SnGeSi2O8 (#6) (under biaxial strain of -0.75% in the (100) plane) was studied in HSE06@PBE, where its calculated band gap equals 4.42 eV.
Within PET-OMAD-S (machine-learned potential), AlIn3N2As2 (Pm) is found to have an energy of formation of -0.18 eV per atom.
TiCoTa (#156) was studied in PBE, where its density equals 10.54 g/cm³, its mean distance to the nearest neighbour equals 2.612 Å, its lattice constant a equals 4.285 Å, its lattice constant c equals 2.850 Å and its mean distance from the Ti site to its 8 nearest neighbours equals 2.720 Å.
Within PBE, HfTi2Si3C6 (P31m) is found to have a lattice constant a of 5.695 Å, a lattice constant c of 5.232 Å, a density of 4.865 g/cm³ and a mean distance to the nearest neighbour of 1.936 Å.
Within PBE, NbTaNa2O6 (#123) (-3% biaxial (001) strain at constant perpendicular cell length) is found to have an energy relative to the unstrained cell of 39.11 meV/atom and a mean in-plane stress, positive in tension of -17.76 GPa.
ZrTa2TiSi4 (Pmm2) (+0.75% uniaxial strain along [010]) was studied in MACE-MPA-0 (machine-learned potential), where its energy relative to the unstrained cell equals 0.352 meV/atom and its uniaxial stress, positive in tension equals 0.966 GPa.
SnTiBa2O6 (#225) (under biaxial strain of +1.2% in the (001) plane) was studied in PET-OMat-S (machine-learned potential) (remark: without LO-TO splitting), where its top optical phonon equals 695 cm⁻¹.
Within PET-MAD-S 1.6 (machine-learned potential), hafnium titanate (HfTiO4) (#119) (under biaxial strain of +0.75% in the (001) plane) is found to have a lowest optical phonon at the zone centre (negative if imaginary) of -171.4 cm⁻¹.